| Formula | Case | Theory | Remark | Largest harmonic wavenumber of the hydrogen vibrations [cm-1] | net atomic charge of H from Bader analysis [e] |
|---|---|---|---|---|---|
| interstitial hydrogen in amorphous In2O3 | charge -1, with H bonded to In at 1.85 Å, and 2.70 Å from the nearest O | r²SCAN | a learned potential made the glass; this method's wavenumbers just missed their lab check | 1365 | -0.47 |
| hydrogen substituting for oxygen (H_O) in a-InGaZnO4 at a low density of 4.75 g/cm³ | charge +1, with H bonded to Ga at 1.59 Å, In at 2.33 Å, and 2.60 Å from the nearest O | r²SCAN | a learned potential made the glass; this method's wavenumbers just missed their lab check | 1794 | -0.45 |
| substitutional H on an O site in amorphous gallium zinc oxide (Ga/Zn = 1/2) | charge -1, with H bonded to Ga at 1.62 Å, Zn at 1.94 Å, and 2.70 Å from the nearest O | r²SCAN | a learned potential made the glass; this method's wavenumbers just missed their lab check | 1636 | -0.46 |
| an O vacancy holding one H in amorphous In-Ga-Zn oxide (In:Ga:Zn = 3:1:2) | charge -1, with H bonded to Zn at 1.62 Å, In at 2.07 Å, and 2.64 Å from the nearest O | r²SCAN | a learned potential made the glass; this method's wavenumbers just missed their lab check | 1484 | -0.45 |
| an O vacancy holding one H in amorphous In-Ga-Zn oxide (In:Ga:Zn = 5:1:6) | charge -1, with H bonded to In at 1.81 Å, In at 2.08 Å, In at 2.21 Å, and 2.47 Å from the nearest O | r²SCAN | a learned potential made the glass; this method's wavenumbers just missed their lab check | 1576 | -0.47 |
| an O vacancy holding one H in amorphous In-Zn oxide (In:Zn = 1:3) | charge +1, with H bonded to Zn at 1.67 Å, Zn at 1.68 Å, and 2.88 Å from the nearest O | r²SCAN | a learned potential made the glass; this method's wavenumbers just missed their lab check | 1481 | -0.44 |
| an O vacancy holding one H in amorphous In-Ga-Zn oxide (In:Ga:Zn = 1:3:6) | charge -1, with H bonded to Ga at 1.54 Å, Zn at 2.20 Å, and 2.43 Å from the nearest O | r²SCAN | a learned potential made the glass; this method's wavenumbers just missed their lab check | 1980 | -0.39 |
| interstitial hydrogen in amorphous indium gallium zinc oxide (In:Ga:Zn = 1:4:1) | charge -1, with H bonded to Ga at 1.57 Å, and 2.51 Å from the nearest O | r²SCAN | a learned potential made the glass; this method's wavenumbers just missed their lab check | 1886 | -0.44 |
| interstitial hydrogen in amorphous indium gallium zinc oxide (In:Ga:Zn = 5:1:3) | charge -1, with H bonded to Zn at 1.68 Å, Zn at 1.76 Å, Zn at 1.94 Å, and 2.44 Å from the nearest O | r²SCAN | a learned potential made the glass; this method's wavenumbers just missed their lab check | 1360 | -0.43 |
| interstitial H in amorphous In-Ga-Zn oxide (In:Ga:Zn = 3:1:1) | charge -1, with H bonded to Ga at 1.56 Å, Ga at 2.12 Å, and 2.34 Å from the nearest O | r²SCAN | a learned potential made the glass; this method's wavenumbers just missed their lab check | 1894 | -0.41 |
| an O vacancy holding one H in amorphous In-Ga-Zn oxide (In:Ga:Zn = 1:3:2) | charge +1, with H bonded to In at 1.88 Å, In at 1.95 Å, and 2.84 Å from the nearest O | r²SCAN | a learned potential made the glass; this method's wavenumbers just missed their lab check | 1470 | -0.45 |
| an O vacancy holding one H in amorphous In-Ga-Zn oxide (In:Ga:Zn = 2:1:1) | charge +1, with H bonded to Ga at 1.64 Å, In at 2.08 Å, Zn at 2.25 Å, and 2.58 Å from the nearest O | r²SCAN | a learned potential made the glass; this method's wavenumbers just missed their lab check | 1660 | -0.47 |
| H_i defect in amorphous In-Ga oxide, cation ratio In:Ga = 3:1 | charge -1, with H bonded to Ga at 1.54 Å, and 2.46 Å from the nearest O | r²SCAN | a learned potential made the glass; this method's wavenumbers just missed their lab check | 2050 | -0.37 |
| substitutional H on an O site in amorphous indium gallium oxide (In/Ga = 1/2) | charge -1, with H bonded to In at 1.77 Å, In at 2.10 Å, and 2.48 Å from the nearest O | r²SCAN | a learned potential made the glass; this method's wavenumbers just missed their lab check | 1618 | -0.45 |
| an O vacancy holding one H in amorphous Ga-Zn oxide (Ga:Zn = 5:1) | charge -1, with H bonded to Ga at 1.61 Å, and 2.50 Å from the nearest O | r²SCAN | a learned potential made the glass; this method's wavenumbers just missed their lab check | 1701 | -0.46 |
| substitutional H on an O site in amorphous indium gallium oxide (In/Ga = 1/1) | charge -1, with H bonded to Ga at 1.60 Å, In at 2.02 Å, and 2.36 Å from the nearest O | r²SCAN | a learned potential made the glass; this method's wavenumbers just missed their lab check | 1863 | -0.47 |